## K2IrC2 (space group P-3m1)
r2SCAN results
formation enthalpy: 0.2 eV per atom

## Li5SrMgBi2Sb (space group R3m, #160)
HSE06+D3 results
atomic volume: 21 Å^3/atom

## NiGaGe (space group F-43m, #216), spin-orbit: if heavy
isotropic Eliashberg theory in r²SCAN results
superconducting critical temperature Tc from the isotropic Eliashberg equations: 0.7 K

## KLiO (space group Cmce, #64)
r2SCAN results
total magnetic moment per atom: 0.0 μB per atom